Computed values

- Ag deposited on Ag(100) at 285 K at a rate of 0.1 ML/s: VASP (PBE) surface diffusion barrier on terraces 0.447 eV, energy barrier for descending a step 0.585 eV, log10 of the island density in cm⁻² 12.38, uncovered fraction of the seed surface after depositing 1 ML 32.3 %, fraction exchanged into the seed 0.0 %
- neutral OV center in 3C-SiC with a back C atom under (−0.6, −1.6, −1.4)% strain: ΔSCF r²SCAN E_ZPL 1.199 eV
- IF5 in Cm: r2SCAN average electron effective mass 6.11 m_0
- (1 1 0)-oriented tetragonal intermetallic Cu2Al surface in I4/mmm, #139: r2SCAN (remark: on (110), nearest to Cu) dissociative adsorption barrier of gas-phase H2 (r2SCAN) 0.62 eV, H2 dissociation TS energy (r2SCAN) 0.62 eV, r²SCAN co-adsorption energy of adjacent H2 fragments -0.26 eV
- (0 0 1)-oriented tetragonal intermetallic HfHg surface in P4/mmm, #123: r²SCAN+rVV10 E_surf 2.0 J m-2
- Cl-Si(O)-NH-Si-Br surface dimer at ε = +1%: PBE strain and steric energy penalty 0.91 eV per dimer, ionization energy (IE) 5.24 eV
- SrRuS2 in R-3m: r2SCAN crystallographic density Dx 5.56 g cm⁻³, energy relative to competing phases 259 meV/atom, atomization energy per atom 4.74 eV per atom
- MoS2: monolayer MoS2 with 2 Mo and 1 Pd added, structure 692ebd: our DFT code (PBEsol) relative energy (starting structure = 0) -3.17 eV
- knock-on displacement of Tl in GaAs at a strain of +2%: VASP (LDA) minimum kinetic energy an atom needs to be displaced from its lattice site 10.7 eV, EFP 4.93 eV, energy barrier for return 0.143 eV, relaxation volume ΔV per pair 0.199 Å^3
- Th2O2NF in R3m, (11-20) surface: r2SCAN ionisation energy IE at the slab's level of DFT 4.10 eV, electron affinity (EA) from the exchange-correlation functional used for the slab 0.47 eV
- tetragonal CaCu5Sb (calcium copper antimonide) in P4/nmm, #129: r2SCAN calculated band gap 0.0 eV
- (11-21)-oriented hexagonal intermetallic Mg2In surface in P-62m, #189: r2SCAN E_surf 0.6 J m-2